DFT results

With PBEsol, we obtain for beta-Si3N4 (P63/m before relaxation) an energy relative to the I-43d phase of -83.97 meV per atom.